Crystal  Space group  Method  Result
GdGe₄Hg₃Rh₃  P-6m2  PBE+U  volume 18.9 Å³/atom
Ag2Ni3Sn2  Cm  PBE  density of states within about 0.2 eV of the Fermi level 0.618 states/eV per atom